Within HSE06, the Be-vacancy pair (Be_{Al}–V_{N}) in w-AlN (charge +1, spin 1/2, about Cs symmetry, nucleus: N with 4 Al at 1.85 to 1.91 Å, 1.85 Å from the atom with the most spin, mean of 2 alike) is found to have a ¹⁴N principal hyperfine coupling constant (smallest in magnitude) of 4.18 MHz, a principal component of A(¹⁴N) with the second-largest magnitude of 4.25 MHz, an A(¹⁴N) principal value (largest in magnitude) of 8.61 MHz and a core spin-polarisation contribution to the ¹⁴N Fermi contact term of -1.27 MHz.
Within HSE06, Zn on Ga's site next to Zn on Ga's site in wurtzite GaN (P63mc) (charge 0, spin 1, about Cs symmetry, nucleus: N with 3 Ga at 1.92 to 1.94 Å and 1 Zn at 2.02 Å, 3.21 Å from the atom with the most spin, mean of 2 alike) (remark: probably depends on the cell's size) is found to have a ¹⁴N principal hyperfine coupling constant (smallest in magnitude) of 1.02 MHz, a principal component of A(¹⁴N) with the second-largest magnitude of 2.77 MHz, an A(¹⁴N) principal value (largest in magnitude) of 10.6 MHz and a core spin-polarisation contribution to the ¹⁴N Fermi contact term of -3.83 MHz.